Computed values

## BaScBO3F2 [P-62c]
GGA-PBEsol results
density: 4.549 g cm⁻³
mean nearest-neighbor separation: 1.803 Å
lattice parameter a: 4.966 Å
cell length c: 9.541 Å
mean Sc-site bond distance (CN = 5): 2.023 Å